First-principles data

InGaZnO4 (amorphous, low density, 4.75 g/cm³), O atom (bonded to 1 In, 1 Ga and 1 Zn at 1.85 to 2.16 Å), quenched, defect-free, sample ID 2 by r²SCAN (remark: such values missed their lab check; a learned potential made the glass) => electric quadrupole coupling constant C_Q of the O-17 nucleus 4.93 MHz, η_Q 0.33